DFT results

## orthorhombic Ti2ZrN3 (#71)
PBEsol results
electronic DOS in a window of about ±0.2 eV centered on the Fermi energy: 0.410 states/eV per atom

## (100)-oriented monoclinic ordered NiGe0.5Si0.5 surface (#4), 4.6 Å film
r2SCAN results
electronic DOS in a window of about ±0.2 eV centered on the Fermi energy: 0.375 states/eV per atom

## CrB-type CaSi (Cmcm), (001) surface, 5.8 Å film
RPBE results
electronic DOS in a window of about ±0.2 eV centered on the Fermi energy: 1.101 states/eV per atom

## rhombohedral ReSTe (#160), 2D sheet, 3 layers
LDA results
electronic DOS in a window of about ±0.2 eV centered on the Fermi energy: 0.821 states/eV per atom